formula  symmetry  method  remark  softest optical mode frequency at q = 0 (negative if unstable) [1/cm]
MgSnHfO4  Imma  MACE-MPA-0 (machine-learned potential)  -  -158.1
U2Ru3Al  P63/mmc  r2SCAN  -  -52.12
AgMnS2  P63/mmc  MACE-MPA-0 (machine-learned potential)  -  33.48
CdPt4PdSb  P4/mmm  PET-MAD-S 1.6 (machine-learned potential)  -  64.88
B5NPAs3  Imm2  MACE-MPA-0 (machine-learned potential)  -  117.7
WNi4Al  F-43m  HSE03  doubtful  -38.81
Ru3CoNi4  P4/mmm  PET-OMat-S (machine-learned potential)  -  79.48
WCo4Al5  P4/mmm  PBEsol  -  81.99